bare Si0.5Ge0.5(100) slab with surface dimers buckled in a p(2 × 2) pattern, surface Ge atom (bonded to 2 Si and Ge; level with the surface's top heavy atom; one of 2 alike) / PBEsol ΔSCF on r2SCAN+rVV10 geometries (remark: one random arrangement of the alloy; a 3p hole stands in for the 3d one) / binding energy E_b of the germanium 3d5/2 level with respect to the vacuum level on a scale anchored to one measured peak: 33.45 eV / E_B(Ge 3d5/2) − E_B(substrate Ge 3d5/2): -0.47 eV
Ir(111)-(2×2) with 0.25 ML of O in fcc sites, Ge atom (in GeH2; bonded to 2 H, and to 2 Ir of the surface) of reacted GeH4 (split into GeH2 (on Ir) and 2 × H (on Ir)), coverage 0.98 per nm² / PBEsol ΔSCF on r2SCAN+rVV10 geometries (remark: its lab check passed, but had no case like this; a 3p hole stands in for the 3d one; other products may be lower) / Ge 3d5/2 core-level binding energy relative to E_F (calibrated against one experimental peak): 29.12 eV
(101) surface of α-cristobalite SiO2 with a single-silanol density of 4.9 nm⁻², Ge atom (in C6H20GeHfN3O3; bonded to 3 O, and to O of the surface) of the adsorbed product of the step Ge-O-H* + Hf(NMe2)4 → Ge-O-Hf(NMe2)3* + HNMe2 (earlier: GeCl4 binds at O-H and loses Cl as HCl, then H2O replaces the grafted group's Cl with OH, releasing HCl (three times)), coverage 0.61 per nm² / PBEsol ΔSCF on r2SCAN+rVV10 geometries (remark: its lab check passed, but had no case like this; a 3p hole stands in for the 3d one; the product may have lower forms) / binding energy E_b of the germanium 3d5/2 level with respect to the vacuum level of the surface without adsorbates (calibrated to one measured line): 37.15 eV
bare Ge(100) p(2×2) surface with tilted dimers, surface Ge atom (bonded to H and 3 Ge; 0.4 Å below the adsorbate-free surface's top heavy atom) beside reacted HBr (split into Br (on Ge) and H (on Ge)), coverage 0.78 per nm² / PBEsol ΔSCF on r2SCAN+rVV10 geometries (remark: its lab check passed, but had no case like this; a 3p hole stands in for the 3d one; other products may be lower) / binding energy E_b of the germanium 3d5/2 level with respect to the vacuum level of the surface without adsorbates (calibrated to one measured line): 33.99 eV / E_B(Ge 3d5/2) − E_B(substrate Ge 3d5/2): 0.17 eV
clean Rh(111), Ge atom (in GeH; bonded to H, and to 3 Rh of the surface) of reacted GeH4 (split into GeH (on Rh) and 3 × H (on Rh)), coverage 1.01 per nm² / r2SCAN ΔSCF on r2SCAN+rVV10 geometries (remark: its lab check passed, but had no case like this; a 3p hole stands in for the 3d one; other products may be lower) / Ge 3d5/2 core-level binding energy relative to E_F (calibrated against one experimental peak): 28.86 eV
gaseous germanium tetrabromide (GeBr4), Ge atom (bonded to 4 Br), isolated molecule / RPBE ΔSCF on r2SCAN+rVV10 geometries (remark: a 3p hole stands in for the 3d one) / binding energy E_b of the germanium 3d5/2 level with respect to the vacuum level on a scale anchored to one measured peak: 38.62 eV / ΔE_B(Ge 3d5/2) relative to Ge bound to 4 H in GeH4(g): 1.77 eV
gaseous tetramethylgermane (GeMe4), Ge atom (bonded to 4 C), isolated molecule / RPBE ΔSCF on r2SCAN+rVV10 geometries (remark: a 3p hole stands in for the 3d one) / binding energy E_b of the germanium 3d5/2 level with respect to the vacuum level on a scale anchored to one measured peak: 35.39 eV / ΔE_B(Ge 3d5/2) relative to Ge bound to 4 H in GeH4(g): -1.46 eV
clean Cu(111), Ge atom (bonded to 3 Cu of the surface) of reacted GeI4 (split into GeI (on Cu) and 3 × I (on Cu)), coverage 1.14 per nm² / r2SCAN ΔSCF on r2SCAN+rVV10 geometries (remark: its lab check passed, but had no case like this; a 3p hole stands in for the 3d one; other products may be lower) / Ge 3d5/2 core-level binding energy relative to E_F (calibrated against one experimental peak): 28.72 eV